Calculated properties

r2SCAN ΔSCF gives a Ga atom (with a share of the trapped electrons; neighbours O at 1.92, 1.94 and 2.04 Å; nearest metal In at 2.76 Å; 1.43 Å from the defect) at an O vacancy holding one H (charge -1; as H on metal; the missing O was bonded to 3 In and 1 Ga; nearest metals Ga at 1.4 Å, In at 2.0 Å, In at 2.5 Å, In at 3.6 Å and Ga at 3.9 Å) in amorphous 3:1:1 indium-gallium-zinc oxide (remark: not checked against measurements; a learned potential made the glass; metals trap two of the electrons, and in HSE06 such forms are almost never as stable as charge +1; without the cell's charged background, about 0.2 eV higher per unit of positive charge) a core-level Ga 2p binding-energy shift (relative to its element's mean in the defect-free film) of -0.05 eV.
DFT (r2SCAN) gives an O atom (neighbours Zn at 1.95 Å (which has 4 O), Zn at 1.95 Å (4 O), Zn at 2.02 Å (4 O), Zn at 2.04 Å (4 O); 3.45 Å from the defect) at an O vacancy (charge 0; the missing O was bonded to 1 In, 1 Ga and 1 Zn; nearest metals Zn at 1.4 Å, Ga at 1.7 Å, In at 1.9 Å, Zn at 2.8 Å and Zn at 3.4 Å) in low-density a-InGaZnO4 (ρ = 5.53 g/cm³) (remark: such values missed their lab check; a learned potential made the glass) a quadrupole coupling C_Q of ¹⁷O of 3.20 MHz and a field-gradient asymmetry η of 0.49.
PBEsol + Boltzmann transport with a constant mean free path gives Cu3Au-type HfRh3 (geometry optimized at the r²SCAN level) (remark: the same calculation in r2SCAN missed its lab check) an ordinary weak-field Hall coefficient at 295 K (negative if electron-like) of 1.36 ×10⁻¹⁰ m³/C.
HSE06-D3(BJ)//r2SCAN+rVV10 gives the reaction Ni* + 2 Cl* + Hacac(g) → NiCl(acac)(g) + HCl(g) at the added Ni atom (originally bonded to 4 Cl) on NiCl2(10-14) with a single NiCl2 unit added (in-plane supercell area: 1.44 nm2) (remark: r2SCAN+rVV10 missed its lab check on which materials etch) an overall reaction energy per atom removed of 1.20 eV.
LAK on r2SCAN geometries gives an In atom (bonded to 6 O at 2.07 to 2.33 Å) in amorphous 1:4:1 indium-gallium-zinc oxide (non-defective cell, melt-quench realization 1) (remark: such values missed their lab check, which had only other elements; a learned potential made the glass) a quadrupole coupling C_Q of ¹¹⁵In of 212 MHz.
r2SCAN ΔSCF on r2SCAN+rVV10 geometries predicts that a C atom (bonded to 3 C) of intact adsorbed Pt(MeCp)Me3 on pristine (010) facet of Pnma NiSi (smallest lattice constant b) (surface coverage 0.89 nm⁻²) (remark: not checked against measurements; the thin slab distorts; the surface is metastable, as it has a lower form; partly dissociated, with a bond stretched by over 18%; at best metastable, as a reacted form is lower) has a core-level C 1s binding-energy shift (relative to C bonded to 3 C and Pt in gaseous Pt(MeCp)Me3, after adding the adsorbate-free surface's work function) of -1.37 eV, an initial-state part of the C 1s shift (relative to C bonded to 3 C and Pt in gaseous Pt(MeCp)Me3, after adding the adsorbate-free surface's work function) of 0.39 eV and a final-state (screening) part of the C 1s shift (relative to C bonded to 3 C and Pt in gaseous Pt(MeCp)Me3, after adding the adsorbate-free surface's work function) of -1.76 eV.
PBE0-D3(BJ)//ωB97X-D3(BJ) predicts that I atom loss from gaseous CoI(CO)2 to form Co(CO)2 (remark: not checked against measurements; the double hybrid and the other functionals disagree) has a bond dissociation energy at 0 K of 2.82 eV.
harmonic transition-state theory on optB88-vdW//rev-vdW-DF2 gives the reaction CH3CHCH2* + O* → CH2CHCH2* + OH* on Cu(111) (remark: the same calculation in rev-vdW-DF2 missed its lab check on barriers; a lower minimum lies just before the saddle) a log10 of the forward rate constant in s⁻¹ (200 °C, per site at unit coverages) of 8.8, a log10 of the forward rate constant in s⁻¹ (300 °C, per site at unit coverages) of 9.4 and a log10 of the forward rate constant in s⁻¹ (400 °C, per site at unit coverages) of 9.9.
ωB97M-V//ωB97X-D3(BJ) gives the gas-phase dissociative electron attachment e⁻ + Fe(allyl)2 → Fe(allyl) + allyl⁻ (remark: not checked against measurements; a ground state's spin is unsure) a thermochemical threshold energy at 0 K of 2.77 eV.
r2SCAN+rVV10 on rev-vdW-DF2 geometries gives In adatom on free-standing 1L 1H-TaS2 with one V_Ta point defect (remark: not checked against measurements; the highest hop lies on one face, not in the crossing; noisy, as this method makes the sheet falsely magnetic) a barrier to pass through the sheet from its deepest site of 2.31 eV.
PBE0-D3(BJ)//ωB97X-D3(BJ) gives the gas-phase dissociative ionization e⁻ + ZnEtBr → ZnBr⁺ + C2H5 + 2 e⁻ (remark: not checked against measurements) a thermochemical threshold energy at 0 K of 11.49 eV.
hybrid DFT (HSE06) gives a pair made of a zinc-for-indium substitution and an interstitial hydrogen atom in bixbyite In2O3 in Ia-3, cubic (charge +1, spin 1/2, on the In site with 6 O at a mean 2.19 Å, about C1 symmetry, nucleus: In with 6 O at 2.13 to 2.29 Å, 4.79 Å from the atom with the most spin) a net spin on the atom (in its Voronoi cell) of 0.000 electrons, a net s spin on the atom (in its PAW sphere) of -0.002 electrons and a net d spin on the atom (in its PAW sphere) of 0.002 electrons.
r2SCAN-D4//ωB97X-D3(BJ) predicts that the gas-phase dissociative electron attachment e⁻ + ScCl3(NHMe2) → ScCl2(NHMe2) + Cl⁻ (remark: not checked against measurements) has a thermochemical threshold energy at 0 K of 1.85 eV.
LAK + Landauer transport predicts that C at the Σ9 symmetric tilt GB in fcc Rh with boundary plane (221) and tilt axis [1-10] (interstitially segregated, 1.15 solute atoms per square nanometre) (remark: the same calculation in r2SCAN missed its lab check on pure metals' clean boundaries; may not be converged) has a specific resistance added to the clean boundary's of 0.027 fΩ m², a specific resistance of 0.424 fΩ m², a mean electron reflection probability of 49.1 % and a Landauer conductance per area of 1.158 ×10¹⁵ S/m².
transition-state theory on HSE06-D3(BJ)//r2SCAN+rVV10 predicts that aniline adsorbed on amorphous Si2N2O with 1.7 NH2, 3.4 OH and 3.4 NH per nm² (1.18 nm² cell) (remark: not checked against measurements; one patch of a glass that a learned potential made; the slab has a lower form) has a Arrhenius activation energy of molecular desorption (250 °C) of 0.79 eV, a log10 of the rate constant of molecular desorption in s⁻¹ (150 °C) of 7.7, a log10 of the rate constant of molecular desorption in s⁻¹ (250 °C) of 9.5, a log10 of the rate constant of molecular desorption in s⁻¹ (350 °C) of 10.8 and a log10 of the rate constant of molecular desorption in s⁻¹ (450 °C) of 11.6.
HSE06 + Boltzmann transport with a constant mean free path predicts that Ga3Zr2 in Fdd2, orthorhombic (r2SCAN-optimized geometry with lattice parameters c < a < b) (remark: not checked against measurements) has a transverse orbital magnetoresistance Δρ/ρ (averaged over three axes, with field times mean free path at 100 T nm) of 1.2 %, a transverse orbital magnetoresistance Δρ/ρ (averaged over three axes, with field times mean free path at 1000 T nm) of 35 %, a longitudinal orbital magnetoresistance Δρ/ρ (averaged over three axes, with field times mean free path at 100 T nm) of 0.42 % and a longitudinal orbital magnetoresistance Δρ/ρ (averaged over three axes, with field times mean free path at 1000 T nm) of 13 %.
HSE06 on r2SCAN geometries predicts that the recoil ejection of Si from the surface of bare Si(100) p(2x2) slab with tilted dimers (kick 25° from the outward normal at a random open azimuth to the Si atom, which has 3 Si-Si bonds to the surface and is outermost, 1.18 nm² cell at 0 K) (remark: the same calculation in r2SCAN missed its lab check on differences between elements' cohesive energies) has a frozen-atom removal energy (to take neutral Si far away with every atom frozen) of 6.47 eV.
DFT (r2SCAN) predicts that an added Cu atom in a-La2O3 (charge state q = +2, lowest-energy site per supercell, averaged over supercells) (remark: a learned potential made the glass) has a Bader charge of Cu of 0.90 e and a net spin moment of 1 μB.
DFT (PBEsol) gives Y-doped wurtzite Al0.83Sc0.17N with Y on 12.5% of cation sites (stress-free, Al34Sc8Y6N48 SQS supercell, one configuration, monodomain) (remark: the same calculation in r2SCAN+rVV10 missed its lab check) a piezoelectric constant d33 of 21.4 pm/V, a piezoelectric constant d31 of -8.2 pm/V, a piezoelectric constant d15 of -3.5 pm/V and a piezoelectric constant d33,f of a clamped film (along c) of 11.58 pm/V.
DFT (r2SCAN) predicts that a Zn atom (bonded to 3 O; to 4 O without the defect; 2.14 Å from the defect) at an O vacancy holding two H (charge +2; as one H on metal and a hydroxyl; the missing O was bonded to 4 Zn; nearest metals Zn at 2.1 Å, Zn at 2.2 Å, Zn at 2.3 Å, Zn at 2.8 Å and Zn at 3.7 Å) in amorphous Ga-Zn mixed oxide with a molar Ga-to-Zn ratio of 1:5 (remark: such values missed their lab check; a learned potential made the glass) has a quadrupole coupling C_Q of ⁶⁷Zn of 50.7 MHz and a field-gradient asymmetry η of 0.22.
optB88-vdW//rev-vdW-DF2 predicts that the decomposition of adsorbed Si3H8 to adsorbed SiH3SiH2SiH2 and adsorbed H on silicon-terminated tetragonal MoSi2(112) with 16.9 extra silicon atoms preadsorbed per square nanometer (periodic surface cell of 1.24 square nanometres) (remark: the same calculation in rev-vdW-DF2 missed its lab check on clean surfaces' barriers; the surface itself rearranges; the layer rearranges into a lower form than its reference; the layer has a lower arrangement that the search missed; counts from the reactant's rearranged layer) has an activation barrier from the adsorbed reactant of 0.55 eV and a reverse activation barrier from the separately adsorbed products of 1.83 eV.
DFT (r2SCAN) predicts that Mg/Zr co-substituted wurtzite GaN with cation-site fractions of 8.33% Mg and 8.33% Zr (zero stress, one Ga40Mg4Zr4N48 special quasirandom structure (SQS)) (remark: not checked against measurements) has a lattice constant a of 3.239 Å and a lattice constant c of 5.204 Å.
DFT (LDA) predicts that Ca/Hf co-substituted wurtzite GaN with cation-site fractions of 16.7% Ca and 16.7% Hf ((0001) film, -2% epitaxial strain, one Ga32Ca8Hf8N48 SQS supercell, single-domain state) (remark: not checked against measurements) has a piezoelectric constant e33 of 0.92 C/m², a piezoelectric constant e31 of -0.70 C/m², a piezoelectric constant e15 of -0.47 C/m² and a piezoelectric constant e31,f of a clamped film of -1.13 C/m².
RPBE//rev-vdW-DF2 gives the CCHCH2CHC* + O* → CCHCHCHC* + OH* step on the (111) surface of Ir (remark: not checked against measurements) a reaction energy (each species adsorbed separately) of 0.34 eV.
r2SCAN+rVV10//rev-vdW-DF2 gives SiH4* → SiH3* + H* on Mo(110) precovered with 8.9 Cl/nm² (periodic surface cell of 1.12 square nanometres) (remark: not checked against measurements; an adsorbed state may be short-lived; it may split as it lands; the layer rearranges into a higher form than its reference, and a lower one may exist) a reaction energy (each species adsorbed separately) of -0.14 eV.
r2SCAN+rVV10 predicts that an anatase TiO2 supercell of 8 formula units with 1 Ti replaced by La and 1 H added interstitially (relaxed to zero stress, lowest-energy configuration sampled, SG P1) (remark: not checked against measurements) has a shortest lattice constant of 3.738 Å, a middle lattice constant of 3.750 Å, a longest lattice constant of 10.473 Å, a volume per formula unit of 36.68 Å³ and a largest displacement from an ideal site of 0.96 Å.
r2SCAN on HSE06 geometries predicts that an arsenic interstitial in zinc-blende AsGa (charge 0, spin 1/2, about Cs symmetry, nucleus: Ga with 4 As at 2.44 to 2.46 Å, 5.6 Å from the atom with the most spin, mean of 2 alike) (remark: the isotropic part lacks core polarization; in a test radical the isotropic part was over 25% off the all-electron value) has an isotropic ⁶⁹Ga hyperfine coupling a of 35.1 MHz and an axial ⁶⁹Ga hyperfine coupling b (A∥ = a + 2b) of 4.23 MHz.
ωB97M-V//r2SCAN+rVV10 gives (dimethylamino)trimethylsilane adsorbed on amorphous Al2O3 with 7.2×10¹⁴ OH/cm² (1.11 nm² periodic slab model) (remark: not checked against measurements; one patch of a glass that a learned potential made; the slab has a lower form) a molecular adsorption energy (negative if bound) of -1.30 eV.
HSE06 on r2SCAN geometries gives a Zn atom (neighbours O at 1.91, 2.02, 2.02 and 2.08 Å; nearest metal In at 3.10 Å; 2.41 Å from the defect) at interstitial H (charge +1; as a hydroxyl; nearest metals Zn at 2.4 Å, In at 2.6 Å, Zn at 2.6 Å, Ga at 2.7 Å and In at 2.8 Å) in amorphous 2:1:1 indium-gallium-zinc oxide (remark: such values missed their lab check; a learned potential made the glass; includes a lasting rearrangement of the glass) a quadrupole coupling C_Q of ⁶⁷Zn of 21.9 MHz and a field-gradient asymmetry η of 0.56.
r2SCAN+rVV10 on rescaled r2SCAN geometries gives H migration by the interstitial mechanism in Ni2Si in Pnma (remark: not checked against measurements; reaching this path from the most stable site may cost more) a migration barrier for diffusion along [010] (without zero-point energy) of 0.45 eV and a migration barrier for diffusion along [010] (with zero-point energy from r2SCAN) of 0.47 eV.
hybrid DFT (HSE06) predicts that an interstitial silver atom in α-quartz O2Si (spin magnetic moments of 1 and 0 μB in charge states +2 and +1, respectively) (remark: such values missed their lab check) has a relaxation energy (charge +2, from the geometry of charge +1) of 1.05 eV, a Huang Rhys factor (charge +2, from the geometry of charge +1) of 25, an effective phonon energy (charge +2, along the +2/+1 configuration coordinate) of 32 meV, a relaxation energy (charge +1, from the geometry of charge +2) of 1.16 eV, a Huang Rhys factor (charge +1, from the geometry of charge +2) of 31 and an effective phonon energy (charge +1, along the +2/+1 configuration coordinate) of 30 meV.
r2SCAN + Boltzmann transport with a constant mean free path predicts that Ga13Nb5 in Cmmm, orthorhombic (r2SCAN-optimized geometry with lattice parameters c < a < b) (remark: this method missed its lab check; so anisotropic that a polycrystal's value can lie far from the mean) has an apparent carrier density from the size of the mean Hall coefficient at 295 K of 0.785 ×10²² cm⁻³ and a Hall mobility at 295 K per nm of mean free path of 2.84 cm²/(V s).